First-principles data

NiRh$_6$Ga$_5$ (space group Immm) by r²SCAN => calculated electronic band gap 0.00 eV
BaAsO$_3$ (space group P1) by r²SCAN => elastic tensor component C$_{24}$ -4.1 GPa, elastic tensor component C$_{25}$ -0.2 GPa, elastic tensor component C$_{26}$ -1.7 GPa, elastic tensor component C$_{34}$ -9.1 GPa, elastic tensor component C$_{35}$ 7.9 GPa, elastic tensor component C$_{36}$ -5.3 GPa
Pd$_3$Sn (space group Pmmn) by r²SCAN => density of states at the Fermi energy including spin-orbit interaction 0.37 per eV per atom
C$_{26}$H$_{34}$N$_8$NiO$_6$S$_2$ (space group P$\bar{1}$) by r²SCAN+rVV10 => calculated lowest direct bandgap 1.61 eV
IrPd$_2$In$_4$ (space group I4/mmm), 193Ir Mössbauer spectroscopy by r²SCAN => Ir IS vs. Ir metal -1.53 mm/s
LiSrSbS3 (space group P21/c) by r²SCAN shifted to the HSE06 gap => n(589 nm) at 33° from the a axis 2.50, n (λ = 589 nm, E at 34° to c) 2.69, refractive index along the b axis at 589 nm 2.71
MgMnHfS$_4$ (space group Imma) by r²SCAN => calculated electronic band gap 0.48 eV
Ba$_3$InSn$_8$ (space group P3m1) by r²SCAN => real relative permittivity (n² − k²) at 633 nm -13, imaginary part of the relative permittivity at 633 nm 24
La$_6$Sb$_2$AsSe$_3$ (space group C2/m) by r²SCAN+rVV10 => plasma frequency ω$_p$ 3.32 eV, root-mean-square Fermi velocity 5.67 ×10⁵ m/s, ρλ 26.5 ×10⁻¹⁶ Ω m², minimum plasma frequency 3.10 eV, largest intraband plasma frequency 3.66 eV, product of resistivity and electron mean free path along the most favourable axis 22.8 ×10⁻¹⁶ Ω m²
ZrTi$_3$C$_2$Se$_2$ (space group P3m1) by r²SCAN => volume per atom 14.2 Å³ per atom
La$_4$ZnSn$_8$ (space group Pmm2) by r²SCAN => Fermi-level density of states 0.32 per eV per atom
YZnAl (space group P6$_3$/mmc) by r²SCAN => volume-normalized absorption cross section of a small nanosphere in water (400–700 nm) 19 μm²/μm³, volume-normalized absorption cross section of a small nanosphere in water (700–1350 nm) 6.6 μm²/μm³
MnPt$_6$Ga (space group P4/mmm) by r²SCAN => volume per atom 14.9 Å³ per atom
Sc$_4$CCl$_6$ (space group Pbam) by r²SCAN => energy width ΔE of the hyperbolic window 0.49 eV, average interband dielectric loss factor ε″ over the 800–2500 nm band 1.3
Y$_3$InO$_6$ (space group R$\bar{3}$) by r²SCAN => CBM effective mass 0.48 m_e
Pd$_6$Au$_2$Si (space group Amm2) by r²SCAN => volume-normalized absorption cross section of a small nanosphere in water (400–700 nm) 19 μm²/μm³, volume-normalized absorption cross section of a small nanosphere in water (700–1350 nm) 4.8 μm²/μm³